Calculated properties

Q: What does RPBE give for diffusion of the pair of substitutional Cl and a vacancy on Ir sites along the Σ3 (112)[1-10] symmetric tilt grain boundary in CsCl-type IrAl (remark: not checked against measurements)?
A: The segregation energy from the same defect in bulk IrAl (negative if bound) is -1.44 eV.

Task: estimate the rev-vdW-DF2 result for MoSSe (S-Mo-Se upward) sliding atop MoSSe (Se-Mo-S upward) from AbA BcB to AbA CaC stacking (out-of-plane pressure of 2 GPa, stacking labeled bottom to top, anions in uppercase) (remark: not checked against measurements).
Answer: lattice constant (fixed at the lone layer's) 3.228 Å, change in the electrostatic potential step (vacuum above minus below) 210.5 mV, switchable 2D polarization (half the magnitude of the change in the vertical dipole per area) 0.932 pC/m, 2D elastic constant C11 of one layer 126.2 N/m and 2D elastic constant C12 of one layer 28.2 N/m

Q: What does r2SCAN give for an O atom (bonded to 1 In and 2 Ga; 3.21 Å from the defect) at interstitial H (charge -1; as a hydroxyl; nearest metals Ga at 2.6 Å, In at 2.7 Å, In at 2.7 Å, Zn at 2.8 Å and Zn at 2.8 Å) in a-In–Ga–Zn–O with cation ratio In:Ga:Zn = 3:1:2 (remark: such values missed their lab check; a learned potential made the glass; metals trap two of the electrons, and in HSE06 such forms are almost never as stable as charge +1; includes a lasting rearrangement of the glass)?
A: The quadrupole coupling C_Q of ¹⁷O is 5.51 MHz and the field-gradient asymmetry η is 0.38.

Q: What does HSE06-D3(BJ)//r2SCAN+rVV10 give for the reaction Hf(THF)2* + 4 F* → Hf vacancy + HfF4(THF)2(g) at a top Hf atom (originally bonded to 6 F) on HfF4(100) (1.52 nm² cell) (remark: not checked against measurements)?
A: The desorption energy of the etch product is 3.87 eV.

Q: What does r2SCAN give for an O atom (bonded to 1 In and 2 Ga; to 2 In and 2 Ga without the defect; 1.93 Å from the defect) at an O vacancy (charge +2; the missing O was bonded to 3 In and 1 Ga; nearest metals In at 2.4 Å, In at 2.4 Å, Ga at 2.5 Å, In at 2.6 Å and Ga at 3.1 Å) in amorphous In-Ga oxide (In:Ga = 1:1) (remark: such values missed their lab check; a learned potential made the glass; includes a lasting rearrangement of the glass)?
A: The quadrupole coupling C_Q of ¹⁷O is 4.53 MHz and the field-gradient asymmetry η is 0.51.

Task: estimate the r2SCAN result for Be migration by the vacancy mechanism in ZrN (Fm-3m) (on Zr's site, paired with a vacancy of Zr).
Answer: Bader charge of Be (in the lowest state) 1.68 e, magnetic moment of Be (in the lowest state) 0 μB, relaxation volume (in the lowest state) -5.2 Å³ and shortest Be-N distance (in the lowest state) 1.59 Å

Q: What does r2SCAN+rVV10 give for one Al atom adsorbed on the Ti(0001) slab with an applied equibiaxial tensile strain of 1.5% (remark: not checked against measurements)?
A: The hopping diffusion barrier in the easiest direction is 0.008 eV.

Q: What does ωB97X-D3(BJ) give for the product complex of the gas-phase protolysis MnCp2 + HCl → MnCpCl + CpH (sextet)?
A: The H-C distance (bond that the reaction forms) is 1.11 Å and the H-C Mayer bond order (bond that the reaction forms) is 0.91.

Q: What does optB88-vdW//rev-vdW-DF2 give for SiHCl3(a) → SiHCl2(a) + Cl(a) on Si-terminated TaSi2(10-12) predosed to a coverage of 6.5 I atoms/nm² (in-plane cell area 1.53 nm²) (remark: the same calculation in rev-vdW-DF2 missed its lab check on clean surfaces' barriers; the surface itself rearranges; an adsorbed state may be short-lived; the layer rearranges into a higher form than its reference, and a lower one may exist; the search may have missed a lower arrangement of the layer)?
A: The activation barrier from the adsorbed reactant is 2.95 eV.

Task: estimate the ωB97M-V/SMD//B3LYP-D4 result for the oxidation by H2O2(aq) combined with F⁻ of the germanium-silicon bond in the GeH2(OH)-SiH3 cluster used to model SiGe (stepwise oxidation by 1 molar preassociated etchant with 3 added explicit waters) (remark: this method missed its lab check; ωB97M-V's barriers for Ge and SiGe are far above those from measured etch rates).
Answer: Gibbs energy barrier at 25 °C (largest rise from the reactants or any minimum reached first) 81.7 kJ/mol and log10 of the Eyring rate per bond in s⁻¹ (25 °C, 1 mol/L of preassociated etchant) -1.5

Task: estimate the r2SCAN result for the nitrogen-oxygen pair (N_P–O_P) in gallium phosphide (q = -1) (remark: such values missed their lab check, which had only other elements; one k-point can split like atoms by about 0.3 eV).
Answer: initial-state P 2p binding-energy shift from the perfect crystal (one atom 3.5 Å from the defect's centre) -0.50 eV, initial-state Ga 2p binding-energy shift from the perfect crystal (one atom 3.8 Å from the defect's centre) -0.08 eV, initial-state Ga 2p binding-energy shift from the perfect crystal (one atom 3.9 Å from the defect's centre) -0.37 eV, initial-state P 2p binding-energy shift from the perfect crystal (one atom 4.1 Å from the defect's centre) -0.22 eV, initial-state Ga 2p binding-energy shift from the perfect crystal (one atom 4.1 Å from the defect's centre) -0.01 eV and initial-state Ga 2p binding-energy shift from the perfect crystal (one atom 4.3 Å from the defect's centre) -0.48 eV

Q: What does PBEsol ΔSCF on r2SCAN+rVV10 geometries give for a surface O atom (bonded to 2 Hf, and to C of the adsorbate; 2.2 Å below the adsorbate-free surface's top heavy atom) beside intact adsorbed CH2 on am-HfO2 with a surface OH concentration of 6.7 per nm² (θ = 0.84 nm⁻²) (remark: its lab check passed, but had no case like this; one small patch, and a learned potential made the glass; at best metastable, as a reacted form is lower; a bond of the surface opens)?
A: The core-level O 1s binding energy (from the vacuum level of the adsorbate-free surface, calibrated to one measured line) is 535.63 eV and the core-level O 1s binding-energy shift (relative to the substrate's own line) is 1.12 eV.

Q: What does binary-encounter-Bethe (BEB) theory on G0W0 levels//ωB97X-D3(BJ) give for gaseous LaI3 (name: lanthanum triiodide) (remark: not checked against measurements)?
A: The electron-impact ionization rate coefficient (Maxwellian electrons, kT = 2 eV) is 1.4e-15 m³/s, the electron-impact ionization rate coefficient (Maxwellian electrons, kT = 3 eV) is 9.9e-15 m³/s, the electron-impact ionization rate coefficient (Maxwellian electrons, kT = 5 eV) is 5.3e-14 m³/s and the electron-impact ionization rate coefficient (Maxwellian electrons, kT = 10 eV) is 2.2e-13 m³/s.

Task: estimate the HSE06 result for substitutional silver in carbon (Fd-3m, #227) (charge -2, spin 1/2, about Cs symmetry, nucleus: C with 4 C at 1.49 to 1.56 Å, 1.49 Å from the atom with the most spin, mean of 3 alike).
Answer: principal ¹³C hyperfine value (smallest in size) -18.0 MHz, principal ¹³C hyperfine value (middle in size) -18.5 MHz, principal ¹³C hyperfine value (largest in size) -19.8 MHz and core-polarization part of the isotropic ¹³C hyperfine coupling 2.25 MHz

Task: estimate the DD-PBE0 + transition-state theory with r2SCAN prefactors result for H interstitial in amorphous In-Sn-O (In:Sn = 5:1) (remark: a learned potential made the glass; the activation energy is too high, to judge by measurements on In-Ga-Zn oxides).
Answer: standard deviation over samples of the activation energy of the defect's diffusivity (charge +1, 100 to 400 °C) 0.10 eV

Q: What does r2SCAN+rVV10 give for an F atom (in FN; bonded to N) of reacted NF3 (split into FN (on Ge and Si), F (on Si) and F (on Ge)) on Cl:Si0.5Ge0.5(100)-(2×1) with both atoms of every dimer singly Cl-terminated (θ = 0.82 nm⁻²) (remark: one random arrangement of the alloy; other products may be lower)?
A: The bond length F-N is 1.45 Å and the height above the adsorbate-free surface's top heavy atom is -0.8 Å.

Task: estimate the HSE06 ΔSCF on r2SCAN+rVV10 geometries result for an O atom (in C4H12NO3Si; bonded to 2 O) of the adsorbed product of the step O-SiH2(NEt2)* + O3 → O-SiH(NEt2)(OOOH)* (earlier: SiH2(NEt2)2 binds at O-H and loses NEt2 as HNEt2) on α-cristobalite SiO2(101) with 4.9 single silanols per nm² (coverage 0.61 per nm²) (remark: not checked against measurements; the product may have lower forms; less sure, as electrons probably drifted into a level that the hole pulls down).
Answer: core-level O 1s binding-energy shift (relative to O bonded to 2 O in gaseous O3) -6.27 eV

Task: estimate the RPBE//r2SCAN+rVV10 result for the reaction SiHCl2* → SiHCl* + Cl* (decomposition of an adsorbed fragment; the group's Cl moves to a surface Ge atom that is three or more bonds from its site, and its Si atom bonds to a surface Ge atom that is two bonds from its site) at the two atoms of one dimer (Ge-SiHCl2 and Ge-H) on Ge(001)-(2×1), bare except at the reaction site (A = 2.56 nm² per surface cell) (remark: not checked against measurements; a state with two lone dangling bonds may have a lower, spin-polarized form; the reference surface relaxed to a lower form).
Answer: reaction energy 0.72 eV

Q: What does harmonic transition-state theory on optB88-vdW//rev-vdW-DF2 give for the reaction Hf(N(CH3)2)3(NH)* → Hf(N(CH3)2)2(NH)* + N(CH3)2* on Hf/N-terminated HfN(100) (remark: the same calculation in rev-vdW-DF2 missed its lab check on barriers)?
A: The log10 of the forward rate constant in s⁻¹ (200 °C) is 2.3, the log10 of the forward rate constant in s⁻¹ (300 °C) is 4.2, the log10 of the forward rate constant in s⁻¹ (400 °C) is 5.5 and the log10 of the backward rate constant in s⁻¹ (300 °C, per site at unit coverages) is 7.4.

Task: estimate the r2SCAN result for the carbon-vacancy pair (C_N–V_N) in aluminum nitride (Cs-symmetric defect, net charge +1).
Answer: mean distance from C to 3 Al neighbours (for the defect's C) 1.886 Å and net spin moment 1 μB

Q: What does ωB97M-V//ωB97X-D3(BJ) give for the gas-phase ion-pair formation e⁻ + ZrCl3(dmae) → ZrCl3⁻ + dmae⁺ (rearranged) + e⁻ (dmae: 2-dimethylaminoethoxo) (remark: not checked against measurements; a ground state's spin is unsure)?
A: The thermochemical threshold energy at 0 K is 8.87 eV.

Task: estimate the rev-vdW-DF2 result for an ordered monolayer of the amine C4H11N (R-NH2 → RNH2*, R = butyl) on Pd(111) (clean surface) (3.81 molecules/nm², 1 per cell) (remark: this kind of calculation missed its lab check; r2SCAN+rVV10's magnetism here may be an artefact).
Answer: monolayer thickness (from the uncoated surface's top atom to the molecules', not counting H) 4.9 Å

Task: estimate the r2SCAN result for an O atom (bonded to 3 In and 1 Zn; 3.26 Å from the defect) at an O vacancy (charge 0; the missing O was bonded to 3 In and 1 Zn; nearest metals Zn at 1.6 Å, In at 2.1 Å, In at 2.3 Å, In at 2.8 Å and In at 2.9 Å) in amorphous In-Ga-Zn oxide (In:Ga:Zn = 5:1:6) (remark: such values missed their lab check; a learned potential made the glass).
Answer: quadrupole coupling C_Q of ¹⁷O -1.80 MHz and field-gradient asymmetry η 0.47

Q: What does harmonic transition-state theory on optB88-vdW//rev-vdW-DF2 give for the reaction H2* → 2 H* on Al-terminated Al3Ta(110) precovered with 21.5 H per nm² (in-plane cell area 1.4 nm²) (remark: the same calculation in rev-vdW-DF2 missed its lab check on clean surfaces' barriers; the barrier may be too high, as the path starts above the reactants' lowest state; the layer rearranges into a higher form than its reference, and a lower one may exist; the layer is metastable)?
A: The log10 of the forward rate constant in s⁻¹ (200 °C) is -3.6, the log10 of the forward rate constant in s⁻¹ (300 °C) is -1.2, the log10 of the forward rate constant in s⁻¹ (400 °C) is 0.5 and the log10 of the reaction probability per collision from the gas (300 °C, if the layer doesn't block it) is -13.1.

Task: estimate the harmonic transition-state theory on optB88-vdW//rev-vdW-DF2 result for the elementary step *TiBr4 → *TiBr3 + *Br on Si-terminated C54-TiSi2(111) in the presence of 8.8 preadsorbed CH3 per nm² (in-plane cell area 1.36 nm²) (remark: the same calculation in rev-vdW-DF2 missed its lab check on clean surfaces' barriers; the surface itself rearranges; the layer rearranges into a higher form than its reference, and a lower one may exist; may include a further rebuilding of the surface; may be too fast, as any rise to the separated fragments isn't counted).
Answer: log10 of the forward rate constant in s⁻¹ (200 °C) -4.8, log10 of the forward rate constant in s⁻¹ (300 °C) -1.9, log10 of the forward rate constant in s⁻¹ (400 °C) 0.1 and log10 of the reaction probability per collision from the gas (300 °C, if the layer doesn't block it) -12.8

Q: What does PBEsol on r2SCAN geometries give for zirconium diffusion via vacancies in dinickel silicide (Pnma, #62) (replacing nickel, paired with a nickel vacancy, b the shortest and c the longest axis) (remark: not checked against measurements)?
A: The solute-vacancy binding energy (positive if they attract) is 0.46 eV.

Q: What does r2SCAN+rVV10 give for a shorted MIM capacitor with a wurtzite AlN(0001) dielectric and Al(111) electrodes (8 cation planes thick, fcc Al strained to fit the film, abrupt single-domain model, polarized from bottom to top, with one N vacancy in the outermost layer at the top interface, one per 58 Å², neutral cell) (remark: not checked against measurements; an electrode reconstructed)?
A: The vacancy formation energy (relative to N2 at 0 K, uncorrected) is 4.53 eV, the number of electrons that the defect gives the bottom electrode's own atoms (Bader) is 0.03 and the number of electrons that the defect gives the top electrode's own atoms (Bader) is -0.47.

Task: estimate the transition-state theory with Eckart tunneling on ωB97M-V//ωB97X-D3(BJ) result for the abstraction AlH(CH3)2(g) + O(g) → AlH(CH2)(CH3)(g) + OH(g) (remark: in ωB97M-V at 300 °C it's limited by collisions, so only an upper bound; overstated, as the saddle lies below the reactants; the pair may be trapped as a complex).
Answer: log10 of the rate constant in cm³ molecule⁻¹ s⁻¹ (100 °C, high-pressure limit) -9.2, log10 of the rate constant in cm³ molecule⁻¹ s⁻¹ (200 °C, high-pressure limit) -9.2, log10 of the rate constant in cm³ molecule⁻¹ s⁻¹ (300 °C, high-pressure limit) -9.1 and log10 of the rate constant in cm³ molecule⁻¹ s⁻¹ (400 °C, high-pressure limit) -9.1

Q: What does HSE06 give for Ga-vacancy defect near the interface of a pseudomorphically strained Al0.25Ga0.75N epilayer on GaN(0001) (6.1 Å into the Al0.25Ga0.75N from interface 2, the N face, (000-1), of GaN against Al0.25Ga0.75N, at a site bonded to 4 N, Fermi level at the VBM of GaN, against α-Ga) (remark: one site in one model; the defect moves or rebonds away from this site; includes a wider rearrangement of the stack; not converged with the cell's size; a hybrid's energy for a metal is a doubtful reference; not checked against measurements)?
A: The formation energy (charge +4) is 5.75 eV and the formation energy (charge +3) is 5.72 eV.

Q: What does r2SCAN give for an O atom (neighbours Ga at 1.87 Å (which has 4 O), In at 2.08 Å (5 O), Zn at 2.08 Å (5 O), In at 2.20 Å (6 O)) in a-In–Ga–Zn–O with cation ratio In:Ga:Zn = 3:2:1 (quenched structure 8, no defects) (remark: not checked against measurements; a learned potential made the glass)?
A: The initial-state O 1s binding-energy shift (relative to its element's mean in the defect-free film) is 0.54 eV.

Q: What does r2SCAN + T-matrix give for an iron atom occupying a boron lattice site in cubic boron arsenide (q = +1) (remark: not checked against measurements)?
A: The lowest resonant phonon-scattering frequency (sharp or broad, from the scattering phase shifts) is 3.8 THz.

Q: What does r2SCAN+rVV10 give for a 4-layer stack of GaS in AbbA BaaB AccA CaaC stacking (sites lettered from the bottom, anions in capitals) (remark: not checked against measurements)?
A: The share of the conduction band minimum on layer 1 from the bottom is 14 %, the share of the conduction band minimum on layer 2 from the bottom is 37 %, the share of the conduction band minimum on layer 3 from the bottom is 35 % and the share of the conduction band minimum on layer 4 from the bottom is 15 %.